Simulation summary

HSE06 on r²SCAN geometries gives an O atom (bonded to 3 In and 1 Ga; 2.87 Å from the defect) at an O vacancy holding one H (charge +1; as H on metal; the missing O was bonded to 1 In, 1 Ga and 1 Zn; nearest metals Ga at 1.8 Å, In at 2.3 Å, Zn at 2.6 Å, Ga at 3.3 Å and Zn at 3.5 Å) in amorphous In-Ga-Zn oxide (In:Ga:Zn = 2:1:1) (remark: such values missed their lab check; a learned potential made the glass) a quadrupole coupling C_Q of ¹⁷O of 1.93 MHz. HSE06 on r²SCAN geometries predicts that an O atom (bonded to 1 In, 1 Ga and 1 Zn at 1.77 to 2.09 Å) in amorphous InGaZnO4 with a low mass density of 5.24 g cm⁻³ (defect-free, quenched sample 2) (remark: such values missed their lab check; a learned potential made the glass) has a quadrupole coupling C_Q of ¹⁷O of 4.55 MHz.